DFT results

HSE06+D3(BJ) predicts that an O dangling bond (backed by one Hf) near the interface of amorphous HfO₂ on monolayer WSe₂ (within non-crystalline HfO₂, 1.3 Å from interface no. 1) (remark: one site in one model; a metastable level; this method missed its lab check; includes rebonding) has a vertical level above valence band of monolayer WSe2 (charge +1 to 0) of 1.43 eV, a relaxation energy after the vertical transition (charge +1 to 0) of 1.09 eV and a mass-weighted displacement ΔQ between the charge states (+1/0) of 31.6 amu^½ Å.